Simulation summary

1. gaseous YH(tBu)2, name: bis(tert-butyl)hydridoyttrium: binary-encounter-Bethe (BEB) theory on G0W0 levels//ωB97X-D3(BJ) (remark: not checked against measurements) total ionisation cross section σ_ion for 50 eV electrons 29.6 Å², total ionisation cross section σ_ion for 70 eV electrons 30.6 Å², total ionisation cross section σ_ion for 100 eV electrons 29.3 Å², total ionisation cross section σ_ion for 200 eV electrons 22.6 Å², total ionisation cross section σ_ion for 500 eV electrons 13.0 Å², total ionisation cross section σ_ion for 1000 eV electrons 7.82 Å²
2. gaseous Hf(NMe2)3(SMe), name: tris(dimethylamido)(methanethiolato)hafnium: binary-encounter-Bethe (BEB) theory on Hartree-Fock orbitals with an ωB97M-V threshold (remark: not checked against measurements) total ionisation cross section σ_ion for 50 eV electrons 31.9 Å², total ionisation cross section σ_ion for 70 eV electrons 33.8 Å², total ionisation cross section σ_ion for 100 eV electrons 32.8 Å², total ionisation cross section σ_ion for 200 eV electrons 25.9 Å², total ionisation cross section σ_ion for 500 eV electrons 15.2 Å², total ionisation cross section σ_ion for 1000 eV electrons 9.18 Å²
3. gaseous Hf(NMe2)3(OAc), name: (acetato)tris(dimethylamido)hafnium: binary-encounter-Bethe (BEB) theory on Hartree-Fock orbitals with an ωB97M-V threshold (remark: not checked against measurements) total ionisation cross section σ_ion for 50 eV electrons 31.1 Å², total ionisation cross section σ_ion for 70 eV electrons 33.6 Å², total ionisation cross section σ_ion for 100 eV electrons 33.3 Å², total ionisation cross section σ_ion for 200 eV electrons 27.0 Å², total ionisation cross section σ_ion for 500 eV electrons 16.1 Å², total ionisation cross section σ_ion for 1000 eV electrons 9.82 Å²
4. gaseous MnCp(CO)2(N2), name: dicarbonyl(cyclopentadienyl)(dinitrogen)manganese: binary-encounter-Bethe (BEB) theory on G0W0 levels//ωB97X-D3(BJ) (remark: not checked against measurements) total ionisation cross section σ_ion for 50 eV electrons 22.5 Å², total ionisation cross section σ_ion for 70 eV electrons 24.5 Å², total ionisation cross section σ_ion for 100 eV electrons 24.7 Å², total ionisation cross section σ_ion for 200 eV electrons 20.7 Å², total ionisation cross section σ_ion for 500 eV electrons 12.8 Å², total ionisation cross section σ_ion for 1000 eV electrons 7.92 Å²
5. gaseous MnH(CO)3, name: tricarbonylhydridomanganese: binary-encounter-Bethe (BEB) theory on G0W0 levels//ωB97X-D3(BJ) (remark: not checked against measurements; a ground state's spin is unsure) total ionisation cross section σ_ion for 50 eV electrons 12.1 Å², total ionisation cross section σ_ion for 70 eV electrons 13.4 Å², total ionisation cross section σ_ion for 100 eV electrons 13.8 Å², total ionisation cross section σ_ion for 200 eV electrons 12.0 Å², total ionisation cross section σ_ion for 500 eV electrons 7.62 Å², total ionisation cross section σ_ion for 1000 eV electrons 4.79 Å²
6. gaseous HfCl2(OMe), name: dichloro(methoxo)hafnium: binary-encounter-Bethe (BEB) theory on G0W0 levels//ωB97X-D3(BJ) (remark: not checked against measurements) total ionisation cross section σ_ion for 50 eV electrons 15.4 Å², total ionisation cross section σ_ion for 70 eV electrons 16.2 Å², total ionisation cross section σ_ion for 100 eV electrons 15.6 Å², total ionisation cross section σ_ion for 200 eV electrons 12.3 Å², total ionisation cross section σ_ion for 500 eV electrons 7.16 Å², total ionisation cross section σ_ion for 1000 eV electrons 4.32 Å²
7. gaseous CuCp(PH3), name: (cyclopentadienyl)(phosphine)copper: binary-encounter-Bethe (BEB) theory on G0W0 levels//ωB97X-D3(BJ) (remark: not checked against measurements) total ionisation cross section σ_ion for 50 eV electrons 19.4 Å², total ionisation cross section σ_ion for 70 eV electrons 20.7 Å², total ionisation cross section σ_ion for 100 eV electrons 20.5 Å², total ionisation cross section σ_ion for 200 eV electrons 17.0 Å², total ionisation cross section σ_ion for 500 eV electrons 10.6 Å², total ionisation cross section σ_ion for 1000 eV electrons 6.60 Å²
8. gaseous Zn(nPr), name: propylzinc: binary-encounter-Bethe (BEB) theory on G0W0 levels//ωB97X-D3(BJ) (remark: not checked against measurements) total ionisation cross section σ_ion for 50 eV electrons 11.8 Å², total ionisation cross section σ_ion for 70 eV electrons 12.5 Å², total ionisation cross section σ_ion for 100 eV electrons 12.2 Å², total ionisation cross section σ_ion for 200 eV electrons 9.95 Å², total ionisation cross section σ_ion for 500 eV electrons 6.18 Å², total ionisation cross section σ_ion for 1000 eV electrons 3.88 Å²
9. gaseous Sn(SiH3)3, name: tris(silyl)tin: binary-encounter-Bethe (BEB) theory on G0W0 levels//ωB97X-D3(BJ) (remark: not checked against measurements) total ionisation cross section σ_ion for 50 eV electrons 19.4 Å², total ionisation cross section σ_ion for 70 eV electrons 19.0 Å², total ionisation cross section σ_ion for 100 eV electrons 17.2 Å², total ionisation cross section σ_ion for 200 eV electrons 12.3 Å², total ionisation cross section σ_ion for 500 eV electrons 6.68 Å², total ionisation cross section σ_ion for 1000 eV electrons 3.91 Å²
10. gaseous GeH2(py), name: dihydrido(pyridine)germanium: binary-encounter-Bethe (BEB) theory on G0W0 levels//ωB97X-D3(BJ) (remark: not checked against measurements) total ionisation cross section σ_ion for 50 eV electrons 17.8 Å², total ionisation cross section σ_ion for 70 eV electrons 18.3 Å², total ionisation cross section σ_ion for 100 eV electrons 17.4 Å², total ionisation cross section σ_ion for 200 eV electrons 13.4 Å², total ionisation cross section σ_ion for 500 eV electrons 7.68 Å², total ionisation cross section σ_ion for 1000 eV electrons 4.62 Å²
11. gaseous Ru(CO)3(PMe3), name: tricarbonyl(trimethylphosphine)ruthenium: binary-encounter-Bethe (BEB) theory on G0W0 levels//ωB97X-D3(BJ) (remark: not checked against measurements) total ionisation cross section σ_ion for 50 eV electrons 27.6 Å², total ionisation cross section σ_ion for 70 eV electrons 29.4 Å², total ionisation cross section σ_ion for 100 eV electrons 28.9 Å², total ionisation cross section σ_ion for 200 eV electrons 23.4 Å², total ionisation cross section σ_ion for 500 eV electrons 13.9 Å², total ionisation cross section σ_ion for 1000 eV electrons 8.51 Å²
12. gaseous As(NH2)(NHtBu)2, name: aminobis(tert-butylamino)arsine: binary-encounter-Bethe (BEB) theory on G0W0 levels//ωB97X-D3(BJ) (remark: not checked against measurements) total ionisation cross section σ_ion for 50 eV electrons 34.1 Å², total ionisation cross section σ_ion for 70 eV electrons 35.9 Å², total ionisation cross section σ_ion for 100 eV electrons 34.7 Å², total ionisation cross section σ_ion for 200 eV electrons 27.3 Å², total ionisation cross section σ_ion for 500 eV electrons 15.8 Å², total ionisation cross section σ_ion for 1000 eV electrons 9.56 Å²
13. gaseous HfBr3, name: hafnium tribromide: binary-encounter-Bethe (BEB) theory on G0W0 levels//ωB97X-D3(BJ) (remark: not checked against measurements) total ionisation cross section σ_ion for 50 eV electrons 17.0 Å², total ionisation cross section σ_ion for 70 eV electrons 17.1 Å², total ionisation cross section σ_ion for 100 eV electrons 15.9 Å², total ionisation cross section σ_ion for 200 eV electrons 11.9 Å², total ionisation cross section σ_ion for 500 eV electrons 6.68 Å², total ionisation cross section σ_ion for 1000 eV electrons 3.98 Å²
14. gaseous MnCp(CO)(PF3), name: carbonyl(cyclopentadienyl)(trifluorophosphine)manganese: binary-encounter-Bethe (BEB) theory on Hartree-Fock orbitals with an ωB97M-V threshold (remark: not checked against measurements; a ground state's spin is unsure) total ionisation cross section σ_ion for 50 eV electrons 17.8 Å², total ionisation cross section σ_ion for 70 eV electrons 19.9 Å², total ionisation cross section σ_ion for 100 eV electrons 20.4 Å², total ionisation cross section σ_ion for 200 eV electrons 17.6 Å², total ionisation cross section σ_ion for 500 eV electrons 11.1 Å², total ionisation cross section σ_ion for 1000 eV electrons 6.93 Å²
15. gaseous Mo(allyl)3, name: tris(allyl)molybdenum: binary-encounter-Bethe (BEB) theory on G0W0 levels//ωB97X-D3(BJ) (remark: not checked against measurements) total ionisation cross section σ_ion for 50 eV electrons 31.7 Å², total ionisation cross section σ_ion for 70 eV electrons 32.8 Å², total ionisation cross section σ_ion for 100 eV electrons 31.3 Å², total ionisation cross section σ_ion for 200 eV electrons 24.3 Å², total ionisation cross section σ_ion for 500 eV electrons 14.0 Å², total ionisation cross section σ_ion for 1000 eV electrons 8.46 Å²
16. gaseous ReO(OH), name: hydroxooxorhenium: binary-encounter-Bethe (BEB) theory on G0W0 levels//ωB97X-D3(BJ) (remark: not checked against measurements) total ionisation cross section σ_ion for 50 eV electrons 8.73 Å², total ionisation cross section σ_ion for 70 eV electrons 9.27 Å², total ionisation cross section σ_ion for 100 eV electrons 9.16 Å², total ionisation cross section σ_ion for 200 eV electrons 7.54 Å², total ionisation cross section σ_ion for 500 eV electrons 4.59 Å², total ionisation cross section σ_ion for 1000 eV electrons 2.83 Å²